According to HSE06 hybrid DFT, a (010) film of Ti2Nb2In (about 11 Å thick (on the ordered crystal's own axes)) has a work function of 4.09 eV. According to MACE-MPA-0 (machine-learned potential), a neutral Ca vacancy (site 2 of 2) in calcium magnesium hydride Ca4Mg3H14 (P31m, No. 157) (63-atom cell, μi = μi(pure element)) has a defect formation energy of 3.23 eV. According to GGA-PBEsol, the (100) face of potassium sodium niobium oxide K2NaNbO4 (I-4, No. 82) (14.3 Å thick layer) has a surface energy of 0.40 J/m². According to HSE06 hybrid DFT, the (110) face of Co-Ni-Cu compound CoNi5Cu4 (P4/mmm, No. 123) (5.2 Å thick layer) (remark: doubtful: the cells may be in different spin or electronic states, so their differences needn't come from the stated change) has a net moment of 0.66 μB per atom. According to EAM (force field), PtCu2Ag3 (Cm) (remark: doubtful: it relaxed to a cell whose proportions differ from the given one's by over 8%) has a volume of 14.9 Å³ per atom. According to PET-OMat-S+D3(BJ) (machine-learned potential), a Ge atom occupying a P lattice site (4-fold site) in calcium silver zinc phosphide Ca2AgZn2P3 (P63/mmc, No. 194) (site fraction 1/18) has a substitution energy of 1.12 eV. At the r2SCAN meta-GGA level, L12 AgCu3 shows a volume of 13.0 Å³ per atom. According to GGA-PBEsol, the (10-10) face of D019 TiCo3 (8.7 Å thick layer) has a work function of 4.29 eV. According to r2SCAN+D3(BJ)-ATM, TaNbW6 (Cmmm) has a density of states within about 0.4 eV of the Fermi level of 0.393 states/eV per atom. At the GGA-PBEsol level, the (001) face of strontium lanthanum fluoride Sr2LaF8 (Immm, No. 71) (12.1 Å thick layer) shows a work function of 6.29 eV. At the HSE06 hybrid DFT level, the (11-20) surface of Sc2SeS (R3m) (5.5 Å film) shows a density of states within about 0.2 eV of the Fermi level of 0.466 states/eV per atom. At the r2SCAN meta-GGA level, delafossite silver indium oxide (R-3m, No. 166) (remark: doubtful) shows a hole mass (harmonic mean over directions) of 0.818 m_e. At the HSE06+D3(BJ) level, Ta substituting for Hf (next to 6 Se) in Hf2SnSe4Te2 (P3m1) (1 in 8) shows a density of states within about 0.4 eV of the Fermi level of 0.194 states/eV per atom. According to r2SCAN+rVV10, an O atom occupying a N lattice site in GaAlNP (P-4m2, No. 115) (site fraction 1/8) has a substitution energy of -1.78 eV. According to LAK, a neutral Sr vacancy (3-fold site) in orthorhombic distrontium silicide (Pnma, No. 62) (24-atom simulation cell, Sr-rich chemical potentials) (remark: doubtful: it includes the strain energy of another functional's geometry) has a defect formation energy of 2.65 eV. According to GGA-PBEsol, a Mo atom occupying an Ir lattice site in Ir-Al compound IrAl3 (P63/mmc, No. 194) (with 12.5% molybdenum) has a density of states within about 0.4 eV of the Fermi level of 0.215 states/eV per atom. According to r2SCAN meta-GGA, Ce substituting for Zr in rock-salt ZrC (Fm-3m) (1 in 16) has a density of states within about 0.4 eV of the Fermi level of 0.162 states/eV per atom. At the HSE06 hybrid DFT level, the Zr-Pd-Zn-Al compound Zr3Pd3Zn2Al (Cm, No. 8) shows a density of states within about 0.4 eV of the Fermi level of 0.516 states/eV per atom. At the r2SCAN meta-GGA level, Sc2HfGe2 (P4/mbm) shows a lattice constant a of 7.148 Å, a lattice constant c of 3.849 Å, a density of 6.986 g/cm³, a mean distance to the nearest neighbour of 2.761 Å and a shortest distance between two atoms of 2.754 Å. According to SG4, the (100) face of LaNi2GeN (Cmcm, No. 63) (3.7 Å thick layer) has a density of states within about 0.2 eV of the Fermi level of 0.591 states/eV per atom. At the r2SCAN meta-GGA level, the Pd-Rh-Pt-Ag compound PdRh2PtAg2 (C2/m, No. 12) shows a volume of 15.3 Å³ per atom. According to DFT-LDA, an atomically thin sheet of lanthanum lead iodide La2PbI2 (R-3m, No. 166) (1 ML) has an electron affinity of 4.30 eV. At the HSE06 hybrid DFT level, La2ZnVO6 (R-3) shows a net moment of 0.10 μB per atom. According to r2SCAN+rVV10, Ru substituting for Bi in Bi2Si3O9 (P63/m) (1 in 4) has a net spin moment of the cell of 1 μB and a largest spin moment on one atom of 0.802 μB. According to optPBE-vdW, Zr substituting for Hf (site 2 of 2) in BaHf3N4 (P63/mmc) (1 in 18) (remark: doubtful: it includes the strain energy of another functional's geometry) has a substitution energy of 0.08 eV. At the HSE06 hybrid DFT level, Co8Ni2Pt (C2/m) shows a density of states within about 0.4 eV of the Fermi level of 0.355 states/eV per atom and a spin polarisation near the Fermi level of -40.90 %. At the mBEEF level, K3RbAl4As4O2 (P1, No. 1) (remark: doubtful) shows a hole mass (harmonic mean over directions) of 0.501 m_e. According to GGA-PBEsol, the (010) surface of HgZn3STe3 (Amm2) (17.0 Å film) has an ionization potential of 5.16 eV. According to HSE06 hybrid DFT, an In atom occupying a Ga lattice site in Sc-Zn-Ga compound Sc2ZnGa (P4/mmm, No. 123) (site fraction 1/8) has a density of states within about 0.4 eV of the Fermi level of 0.465 states/eV per atom. At the SevenNet-0 (machine-learned potential) level, Cr2WMoN4 (P-6m2) shows a lowest optical phonon at the zone centre (negative if imaginary) of -26.09 cm⁻¹. At the GGA-PBEsol level, the Hf-Pt-Zn compound Hf5PtZn4 (P4/mmm, No. 123) shows a density of states within about 0.4 eV of the Fermi level of 0.572 states/eV per atom. According to GGA-PBEsol, the (100) face of Y-Ti-Ir compound YTi2Ir2 (I4/mmm, No. 139) (4.2 Å thick layer) has a work function of 3.92 eV.